Task: estimate the LDA result for the (11-20) surface of Ti2PtAgAl2 in P-6m2 (8.8 Å film) (remark: doubtful: it includes the strain energy of another functional's geometry).
Answer: γ_surf 1.93 J/m^2

Task: estimate the PBEsol result for the (110) surface of ZrAg4 in I4/m (4.6 Å film).
Answer: vacuum work function 4.45 eV

Task: estimate the HSE06 result for the Al2Mo (001) surface in Cmcm (5.5 Å thin film).
Answer: vacuum work function 4.30 eV

Q: What does PBEsol give for the Fe2NiPt (11-20) surface in R-3m (5.2 Å thin film)?
A: The vacuum work function is 4.62 eV.

Q: What does PBEsol give for the GePtSb (001) surface in P2_1/c (5.8 Å thin film)?
A: The γ_surf is 0.80 J/m^2.

Task: estimate the vdW-DF-cx result for the In2O7V2 (110) surface in C2/m (15.4 Å thin film) (remark: doubtful: it includes the strain energy of another functional's geometry).
Answer: γ_surf 0.75 J/m^2

Task: estimate the vdW-DF-cx result for a Ta_Hf center in HfTe2 (hafnium ditelluride) in P6_3mc (1 of 8 replaced) (remark: doubtful).
Answer: density of states within about 0.4 eV of the Fermi energy 0.292 states/eV per atom

Task: estimate the r2SCAN+D3(BJ) result for SrThBr6 in Pmma.
Answer: volume per atom 30.0 Å^3/atom

Q: What does r2SCAN give for C2N3Ta4W in Cm?
A: The length of lattice vector a is 12.56 angstrom, the b-axis length is 2.956 angstrom and the c lattice constant is 5.867 angstrom.

Q: What does MS0 give for a neutral H_i center in BaTiO3 (barium titanate) in C2/m (30-atom host supercell)?
A: The calculated largest E_g near the Fermi energy is 3.519 eV and the calculated E_LUMO − E_HOMO is 0.713 eV.
Measurements on undoped BaTiO3 (tetragonal, P4mm) find a band gap of 3.3 eV.

Task: estimate the r2SCAN result for FeLa3MnO14Sb3 in R-3m.
Answer: heat of formation -2.48 eV atom⁻¹

Task: estimate the PET-OMat-S (machine-learned potential) result for Co2La6Rh in P-31m.
Answer: B_0 22 GPa